Ca2Zn3O5 [R-3m] / DFT (r2SCAN) / directionally averaged lattice thermal conductivity κ_L at 300 K 3.573 W m-1 K-1 / κ_ph(300 K) perpendicular to the c axis 3.902 W m-1 K-1 / lattice contribution to the c-axis thermal conductivity at 300 K 2.915 W m-1 K-1 / average lattice thermal conductivity of the isotopically pure crystal at 300 K 3.595 W m-1 K-1
NaLi2ScP2 [P-3m1] / DFT (r2SCAN) / static relative permittivity 38.4
RhO2 [R-3m] / HSE06+D3(BJ) / volume 11.2 A^3/atom
TaNbMo2 [C2/m] / optB88-vdW / mean density of states in a window of roughly ±0.2 eV centred on E_F 0.692 states/eV per atom / mean Fermi velocity ⟨v_F⟩ 6.590 10⁵ m/s
vulcanite CuTe [Pmmn], +1.5% biaxial strain in the (001) plane / HSE06+D3(BJ) (remark: without LO-TO splitting) / highest Γ-point phonon frequency 209 cm⁻¹
Hf2Te2SeS7 [P1] / rVV10 / K_0 35 GPa
V4Rh [I4/m] / DFT (r2SCAN) / calculated density 7.732 g/cm³ / avg. NN distance r_NN 2.561 Å / cell parameter a 6.642 Å / unit-cell edge length c 2.986 Å / average distance from the V site to its 8 nearest neighbors 2.569 Å
Zr3S2Se4 [R3], -1% uniaxial strain parallel to [0001] / r²SCAN+D3(BJ) / lowest zone-center optical phonon frequency (negative if imaginary) 66.19 cm⁻¹